First-principles data

Ga3AlP2Sb2 (Pmm2) was studied in DFT (LDA), where its calculated smallest direct gap equals 0.186 eV.
InAlGaAs2Sb (Cm) was studied in r2SCAN+SOC, where its energy of mixing from InGa2As2Sb and InAl2As2Sb in the Cm structure equals 8.651 meV/atom.